{"compound": "gaseous SnCl2(NH2)2", "system": "name: diamidodichlorotin", "method": "binary-encounter-Bethe (BEB) theory on Hartree-Fock orbitals with an ωB97M-V threshold", "remark": "not checked against measurements", "maximum total EI cross section [Å²]": 14.1, "electron energy at the peak of the ionisation cross section [eV]": 73}
{"compound": "low-density amorphous InGaZnO4 (5.53 g/cm³)", "system": "O atom (bonded to 2 In, 1 Ga and 1 Zn at 1.89 to 2.16 Å), defect-free, melt-quenched sample 4", "method": "r²SCAN", "remark": "such values missed their lab check; a learned potential made the glass", "¹⁷O quadrupolar coupling constant C_Q [MHz]": 0.78, "EFG tensor asymmetry": 0.49}
{"compound": "AlBr2Cl(a) → AlBr2(a) + Cl(a) on the Al-terminated (110) face of Al3Ta", "method": "harmonic transition-state theory on optB88-vdW//rev-vdW-DF2", "remark": "the same calculation in rev-vdW-DF2 missed its lab check on barriers; no saddle was found on the path", "log10(kf/s⁻¹) at 200 °C": 9.0, "log10(kf/s⁻¹) at 300 °C": 9.9, "log10(kf/s⁻¹) at 400 °C": 10.5, "log10 γ at 300 °C, γ = reaction probability per gas-surface collision": 0.0}
{"compound": "amorphous In-Zn oxide (In:Zn = 1:1)", "system": "O atom (bonded to 1 In and 3 Zn at 1.97 to 2.21 Å), defect-free, quenched sample 3", "method": "LAK on r2SCAN geometries", "remark": "such values missed their lab check; a learned potential made the glass", "¹⁷O quadrupolar coupling constant C_Q [MHz]": -1.58}